Computed values

We ran LAK on r2SCAN geometries on an O atom (bonded to 2 In and 2 Zn; 3.23 Å from the defect) at an O vacancy (charge 0; the missing O was bonded to 3 In and 1 Ga; nearest metals In at 2.0 Å, Ga at 2.0 Å, In at 2.2 Å, In at 2.5 Å and Zn at 3.5 Å) in low-density non-crystalline InGaZnO4 (mass density 4.75 g/cm³) (remark: such values missed their lab check; a learned potential made the glass; the sign means little, as η is near 1) and found that its ¹⁷O NMR quadrupolar coupling parameter C_Q is 1.86 MHz.